First-principles data

[r2SCAN+rVV10] Ta_Hf–N_O dopant pair at the 180° (100) domain wall of polar Pca2₁ HfO2, tetragonal sense reversed at the wall, polar layers in step, q = 0, defect at (0, 0, 0) and (0.25, -0.25, 0.25) of the non-polar parent cell, 3-fold O, 51 Å²/defect of wall, moving wall with O passing the cation plane (remark: not checked against measurements; the wall slides freely from some places): overall barrier to wall passage through the defect, lower-barrier direction = 0.279 eV, overall DW propagation barrier across the defect site (harder direction) = 0.327 eV
[r2SCAN+rVV10] Y in place of Ti at the head-to-tail 90° domain wall on (101) in tetragonal PbTiO3, charge -1, defect at (0.5, 0.5, 0.5) of the non-polar parent's cell, one defect per 89 Å² of wall (remark: not checked against measurements; the periodic cell distorts the wall's potential step; uncorrected for its images' field, which can attract the wall; a lower bound): overall barrier to wall passage through the defect, lower-barrier direction = 0.171 eV, overall DW propagation barrier across the defect site (harder direction) = 0.171 eV
[HSE06 on r2SCAN+rVV10 geometries] N-doped 180° (010) domain wall (N on the O site) in the polar orthorhombic Pca2_1 phase of HfO2, with the tetragonal pattern kept and the polar layers in register, at -2% biaxial strain across the polar axis, charge -1, defect at (0.25, 0.75, 0.25) of the non-polar parent's cell, 3-fold O site, one defect per 52 Å² of wall, wall moving with oxygen staying in its cation tetrahedron (remark: not checked against measurements; the wall slides freely from some places; uncorrected for its images' field, which can attract the wall): overall barrier to wall passage through the defect, lower-barrier direction = 0.540 eV, overall DW propagation barrier across the defect site (harder direction) = 0.541 eV
[r2SCAN+rVV10] Y-doped 180° (010) domain wall (Y on the Hf site) in the polar orthorhombic Pca2_1 phase of Hf0.5Zr0.5O2, tetragonal-preserving, in-register wall, planar cation ordering alternating along c, -1% biaxial strain normal to the polar direction, q=-1, defect at (0, 0, 0) in non-polar parent coordinates, wall area per defect 53 Å², wall migration with each O confined to its cation tetrahedron (remark: not checked against measurements; the wall slides freely from some places; uncorrected for its images' field, which can attract the wall): overall barrier to wall passage through the defect, lower-barrier direction = 0.349 eV, overall DW propagation barrier across the defect site (harder direction) = 0.519 eV